{"formula": "HgMn₃Te₄ (mercury manganese telluride)", "sg": "P3̄m1", "case": "magnetic moments reversed on every other (101̄0) plane", "xc": "LDA", "DOS within ~0.4 eV of EF [states/eV per atom]": 0.713, "maximum site-projected spin moment [Bohr magnetons]": 3.457}
{"formula": "W₂SnMoSe₄Te₄", "sg": "Cm", "case": "+2% biaxial strain parallel to (100)", "xc": "LDA", "DOS within ~0.4 eV of EF [states/eV per atom]": 0.260}
{"formula": "Co₂NiSi₆ (cobalt nickel silicide)", "sg": "Cmmm", "xc": "PBEsol", "DOS within ~0.4 eV of EF [states/eV per atom]": 0.257, "configurational energy (I4/mmm ordering taken as zero) [meV/atom]": -3.073}
{"formula": "Li₂Ni₃SbO₈", "sg": "R3̄m", "case": "+4.5% biaxial (0001) strain at constant perpendicular cell length", "xc": "PBEsol", "DOS within ~0.4 eV of EF [states/eV per atom]": 0.411, "spin polarization near the Fermi level [%]": 86.35, "maximum site-projected spin moment [Bohr magnetons]": 0.741, "E_strained − E_unstrained [meV/atom]": 32.24, "mean biaxial stress (tension positive) [GPa]": 10.87}
{"formula": "Ge₃Ga₂S₆", "sg": "R3m", "xc": "rev-vdW-DF2", "DOS within ~0.4 eV of EF [states/eV per atom]": 0.164}
{"formula": "PdNi₇Si₈ (palladium nickel silicide)", "sg": "Pm", "case": "+1% biaxial strain parallel to (010)", "xc": "PBE", "DOS within ~0.4 eV of EF [states/eV per atom]": 0.312, "E_strained − E_unstrained [meV/atom]": 0.365, "mean biaxial stress (tension positive) [GPa]": 0.605}
{"formula": "HfZrNb₂O₈ (hafnium zirconium niobium oxide)", "sg": "P2/m", "case": "-1.6% strain applied along the [001] axis", "xc": "PBE", "remark": "doubtful", "DOS within ~0.4 eV of EF [states/eV per atom]": 0.634}
{"formula": "TiTaNb₂Ni₈ intermetallic", "sg": "R3m", "xc": "r2SCAN", "DOS within ~0.4 eV of EF [states/eV per atom]": 1.255}
{"formula": "GaAl₂B₃N₆", "sg": "P3m1", "xc": "LAK", "DOS within ~0.4 eV of EF [states/eV per atom]": 0.036}
{"formula": "Ta₂NbP₃ (tantalum niobium phosphide)", "sg": "Ima2", "xc": "LDA", "remark": "doubtful", "DOS within ~0.4 eV of EF [states/eV per atom]": 0.359}
{"formula": "SrLiSn intermetallic", "sg": "P6₃/mmc", "case": "+0.5% biaxial strain parallel to (0001)", "xc": "LDA", "remark": "doubtful", "DOS within ~0.4 eV of EF [states/eV per atom]": 0.220}
{"formula": "Chevrel-phase LiMo₆Se₈", "sg": "R3̄", "case": "+2% strain applied along the [11̄00] axis", "xc": "GFN1-xTB (tight binding)", "DOS within ~0.4 eV of EF [states/eV per atom]": 0.678}
{"formula": "A-site-ordered spinel CuInCr₄S₈", "xc": "vdW-DF-cx", "remark": "doubtful", "DOS within ~0.4 eV of EF [states/eV per atom]": 0.101, "spin polarization near the Fermi level [%]": 42.81}
{"formula": "Hf₅Nb₃C₈ (hafnium niobium carbide)", "sg": "P4/mmm", "case": "-1.5% biaxial strain parallel to (100)", "xc": "LDA", "DOS within ~0.4 eV of EF [states/eV per atom]": 0.247}
{"formula": "V₃TiS₄Se₄", "sg": "P6̄m2", "xc": "r2SCAN+rVV10", "DOS within ~0.4 eV of EF [states/eV per atom]": 0.241, "spin polarization near the Fermi level [%]": 1.78, "maximum site-projected spin moment [Bohr magnetons]": 1.069}
{"formula": "Au2CuSn3", "sg": "P63/mmc", "xc": "rev-vdW-DF2", "DOS within ~0.4 eV of EF [states/eV per atom]": 0.344}
{"formula": "ZrNb₅N₆ (zirconium niobium nitride)", "sg": "Cmmm", "case": "at 12 GPa", "xc": "PBE", "DOS within ~0.4 eV of EF [states/eV per atom]": 0.440}
{"formula": "ordered TiS₁.₅Te₀.₅", "sg": "P3m1", "case": "lattice fixed to that of Mo₂S₃Te", "xc": "rev-vdW-DF2", "remark": "doubtful", "DOS within ~0.4 eV of EF [states/eV per atom]": 0.605, "spin polarization near the Fermi level [%]": 12.02}
{"formula": "Sn2SiGeSe8", "sg": "P-1", "case": "at 4 GPa", "xc": "r2SCAN+rVV10", "DOS within ~0.4 eV of EF [states/eV per atom]": 0.252}
{"formula": "Li8VO6", "sg": "R-3", "xc": "LDA", "remark": "doubtful", "DOS within ~0.4 eV of EF [states/eV per atom]": 0.245, "spin polarization near the Fermi level [%]": 97.77}
{"formula": "IrMn intermetallic", "sg": "C2/m", "case": "+1.5% biaxial (001) strain at constant perpendicular cell length", "xc": "PBEsol", "DOS within ~0.4 eV of EF [states/eV per atom]": 0.893, "maximum site-projected spin moment [Bohr magnetons]": 2.801, "E_strained − E_unstrained [meV/atom]": 8.240, "mean biaxial stress (tension positive) [GPa]": 7.166}
{"formula": "HfZrV2O8", "sg": "C222", "xc": "PBEsol", "remark": "doubtful", "DOS within ~0.4 eV of EF [states/eV per atom]": 0.435, "spin polarization near the Fermi level [%]": 91.56}
{"formula": "In₆Sb₅N", "sg": "P31m", "case": "-1.2% biaxial strain parallel to (0001)", "xc": "PBEsol", "DOS within ~0.4 eV of EF [states/eV per atom]": 0.110, "E_strained − E_unstrained [meV/atom]": 2.989, "mean biaxial stress (tension positive) [GPa]": -1.272}
{"formula": "ordered W₀.₁₂₅Mo₀.₈₇₅N", "sg": "P6̄m2", "case": "+0.8% biaxial strain parallel to (0001)", "xc": "PBE", "DOS within ~0.4 eV of EF [states/eV per atom]": 0.417, "E_strained − E_unstrained [meV/atom]": 2.532, "mean biaxial stress (tension positive) [GPa]": 5.442}
{"formula": "WTa₃SSe₇", "sg": "P3m1", "xc": "LDA", "DOS within ~0.4 eV of EF [states/eV per atom]": 0.501}
{"formula": "TiNi3Al8", "sg": "C222", "xc": "PBE", "DOS within ~0.4 eV of EF [states/eV per atom]": 0.531}
{"formula": "ordered W₀.₅Mo₀.₅S₂", "sg": "Pm", "case": "+2.4% biaxial (001) strain at constant perpendicular cell length", "xc": "GFN1-xTB (tight binding)", "DOS within ~0.4 eV of EF [states/eV per atom]": 0.356}
{"formula": "LuCu₄Al₈ intermetallic", "sg": "I4/mmm", "case": "-0.5% biaxial strain parallel to (001)", "xc": "PBE", "DOS within ~0.4 eV of EF [states/eV per atom]": 0.272, "E_strained − E_unstrained [meV/atom]": 0.608, "mean biaxial stress (tension positive) [GPa]": -1.110}
{"formula": "CoNi₃Si₈ (cobalt nickel silicide)", "sg": "Pmmm", "case": "at 15 GPa", "xc": "PBE", "remark": "doubtful", "DOS within ~0.4 eV of EF [states/eV per atom]": 0.141}
{"formula": "Ba₃HfPb₂O₉ (barium hafnium lead oxide)", "sg": "P4/mmm", "xc": "PBE", "remark": "doubtful", "DOS within ~0.4 eV of EF [states/eV per atom]": 0.078}
{"formula": "In", "sg": "R-3m", "xc": "r2SCAN+D3(BJ)", "DOS within ~0.4 eV of EF [states/eV per atom]": 0.396}
{"formula": "AuAg₂CuIn₁₂ intermetallic", "sg": "Pmm2", "case": "+0.8% biaxial strain parallel to (100)", "xc": "PBEsol", "DOS within ~0.4 eV of EF [states/eV per atom]": 0.353, "mean biaxial stress (tension positive) [GPa]": 0.496}